Simulation summary

formula & system & functional & remark & ¹⁷O quadrupole coupling C_Q (eQV_zz/h) [MHz] \\
\hline
reduced-density amorphous InGaZnO$_{4}$ (ρ = 4.75 g cm⁻³) & O atom (bonded to 2 Ga and 1 Zn; 2.91 Å from the defect) at an O vacancy (charge 0; the missing O was bonded to 1 In, 1 Ga and 1 Zn; nearest metals In at 1.7 Å, Ga at 1.7 Å, Zn at 2.4 Å, Ga at 3.0 Å and Zn at 3.7 Å) & LAK on r2SCAN geometries & such values missed their lab check; a learned potential made the glass & 4.60 \\